Simulation summary

Ni$_6$AlSi (space group P4/mmm) / r²SCAN / energy width of the hyperbolic regime 0.00 eV / chroma C* 2 / lightness in CIE L*a*b* colour space 86 / a* (+ red, − green) -1 / yellowness (b*) 2.3 / smallest eigenvalue of the plasma frequency tensor 2.83 eV
VCo (space group Pm$\bar{3}$m) / r2SCAN, with independent particles / Im(ñ) of the film at 248 nm 3.28 / film refractive index at 248 nm 1.38
MgZn4Te5 (space group P3m1) / HSE06 / phonon thermal conductivity along a at 300 K from the BTE with HSE06 force constants 11.60 W/(m K) / κ$_L$ along b at 300 K (BTE, HSE06) 11.60 W/(m K) / lattice part of the thermal conductivity parallel to c at 300 K (Boltzmann transport theory, HSE06 hybrid DFT) 7.40 W/(m K) / phonon mean-free-path at a normalised accumulated thermal conductivity of 0.5 at 300 K (Peierls–Boltzmann equation, HSE06) 246.0 nm / average lattice thermal conductivity without isotope scattering at 300 K from the Boltzmann transport equation using HSE06 10.56 W/(m K) / Γ$_{4ph}$/Γ$_{total}$ of heat-carrying modes (300 K, BTE, HSE06) 15.7 %
CuIn$_2$AsTe$_2$ (space group I$\bar{4}$m2) / r²SCAN (remark: without scattering by electrons) / κ$_L$ along a at 300 K (BTE, r2SCAN) 9.70 W/(m K) / b-axis lattice thermal conductivity at 300 K from the Boltzmann transport equation with r2SCAN 9.70 W/(m K) / lattice contribution to the c-axis thermal conductivity at 300 K from Boltzmann transport theory at the r2SCAN level 6.72 W/(m K) / lattice contribution to the thermal conductivity at 300 K (directional average, single isotope per element, r2SCAN + BTE) 8.80 W/(m K) / max. principal κ$_L$ (300 K, BTE, r2SCAN) 9.70 W/(m K)
SnSb3 (space group R-3m) / r2SCAN+rVV10 / magnetic moment per atom 0.00 μB/atom
Ta$_3$Mo$_3$N$_4$ (space group P4mm) / r2SCAN+rVV10 / theoretical density 12.80 g/cm³ / energy relative to competing phases 56 meV/atom / energy of cohesion 7.15 eV per atom / electronic density of states at the Fermi level N(E$_F$) 0.30 per eV per atom
ScPtIn (space group P$\bar{6}$2m) / r²SCAN / plasma frequency anisotropy ω$_p$,mid/ω$_p$,max along the principal axes 0.62 / solar absorptance α$_s$ (flat surface) 46 % / visible light transmittance of a film 10 nm thick 22 % / plasmonic quality factor −ε$_1$/ε$_2$ at 633 nm 0.00 / reflectance at 633 nm 55 % / ΔR between polarizations at 633 nm 4 points
La3ZnO (space group Imma) / r²SCAN / mean atomic volume 25.2 A^3/atom
Ca$_4$GeN$_4$ (space group C2/c) / r²SCAN / enthalpy of formation -0.91 eV per atom
sodium thallide(110) surface (space group Cmcm) / r2SCAN+rVV10 / E$_{surf}$ 0.38 J/m^2
HfTe5 (space group Cmcm) / r²SCAN (remark: only rough, in a semimetal) / plasma frequency anisotropy ω$_p$,mid/ω$_p$,max along the principal axes 0.96
SrLa4ON4 (space group I4) / HSE06 / computed direct band gap 1.47 eV / theoretical density 6.47 g/cm³ / energy relative to competing phases 22 meV/atom
ordered Bi$_2$Te$_{1.5}$Se$_{1.5}$(11$\bar{2}$0) surface (space group R3m) / r2SCAN+rVV10 / E$_{surf}$ 0.56 J/m^2
CdSnF$_6$ (space group R$\bar{3}$) / r²SCAN / modulus of rigidity 16 GPa / elastic modulus (E) 37 GPa
AgAlGeSe$_4$ (space group I$\bar{4}$) / strained cells' stresses (r2SCAN) / longitudinal modulus used as AMSET input 61 GPa
BaSrMgO3 (space group C2/c) / HSE06 / mean atomic volume 16.5 A^3/atom
Rh3Zn4 (space group R-3) / r2SCAN with the coupling to phonons / γ (r2SCAN) 7.82 mJ/(mol K²)
BaMg$_2$Ag$_3$ (space group Cmcm) / r²SCAN / enthalpy of formation -0.21 eV per atom
ZrFe6Ge6 (space group P6/mmm) / r2SCAN+DMFT at 600 K with a fixed double counting / visible light transmittance of a 10 nm metal film (DMFT) 23 % / paramagnetic gap from the DMFT optics calculation 0.0 eV / DMFT optical conductivity integrated up to 0.5 eV, normalized to the band-structure value 73 % / α(5000 nm) from DMFT 27.9 per μm / DMFT reflectance at 5000 nm 83 % / share of incident solar energy absorbed by a flat surface in DMFT 46.4 %
CsLaCdTe$_3$(010) surface (space group Cmcm) / r2SCAN+rVV10 / E$_{surf}$ 0.27 J/m^2
Ni$_3$PtAl$_4$(110) surface (space group P4/mmm), NSP calculation / r²SCAN / WF 4.87 eV
η-Zr$_3$V$_3$N / r²SCAN / plasma frequency anisotropy ω$_p$,mid/ω$_p$,max along the principal axes 0.93 / solar absorptance α$_s$ (flat surface) 40 % / visible light transmittance of a film 10 nm thick 20 % / plasmonic quality factor −ε$_1$/ε$_2$ at 633 nm 0.03 / reflectance at 633 nm 57 % / ΔR between polarizations at 633 nm 1 points
monoclinic Sr$_2$ScSbO$_6$, temperature: 300, mass of: Sr, mass: 40.1 / Boltzmann equation in r2SCAN, with Sr's mass set to 40.1 / wave-like tunneling fraction of the lattice thermal conductivity at 300 K from the Boltzmann transport equation in r2SCAN with the mass of one element altered 14.86 % / relative weight of four-phonon processes in the scattering of heat-conducting phonons at 300 K after changing the mass of one atomic species (r2SCAN Boltzmann transport) 15.0 % / phonon MFP at 50% κ$_L$ accumulation at 300 K from the r2SCAN BTE with the atomic mass of one element modified 15.7 nm / lattice thermal conductivity along the a axis at 300 K from the Boltzmann transport equation in r2SCAN with the atomic mass of one element changed 4.25 W/(m K) / r2SCAN lattice thermal conductivity κ$_{lat}$ in the b direction at 300 K from the Boltzmann transport equation with one element's mass altered 4.54 W/(m K) / lattice thermal conductivity along the c axis at 300 K (BTE, r2SCAN, one element's mass modified) 4.01 W/(m K)
AgCdAlTe$_3$ (space group Cm), temperature: 300 / Boltzmann equation in PET-MAD, on a structure that the potential relaxed and DFT didn't / MLIP-BTE ⟨κ$_{lat}$⟩ at 300 K 2.45 W/(m K) / highest principal lattice thermal conductivity at 300 K from the Peierls–Boltzmann equation with a machine-learned force field 2.55 W/(m K) / κ$_L$ along the lowest-κ direction at 300 K (MLIP, BTE) 2.32 W/(m K) / ratio of maximum to minimum directional lattice thermal conductivity at 300 K from the Boltzmann transport equation with a machine learning interatomic potential 1.10 / isotropic average of κ$_l$ at 300 K in the absence of isotopic disorder (MLFF-based Boltzmann transport calculation) 2.47 W/(m K) / MLIP-BTE average phonon linewidth normalized by frequency at 300 K 2.69 %